1. Ag in place of one Ni atom 2.0 Å below the ferromagnetic Ni(111) surface: rev-vdW-DF2 height of Ag above the clean surface's top atoms -1.94 Å, displacement of Ag from the lattice site 0.06 Å, distance from Ag to the nearest Ni 2.52 Å, Bader charge of Ag -0.13 e, change in the slab's magnetic moment -1.0 μB, largest displacement of a host atom 0.16 Å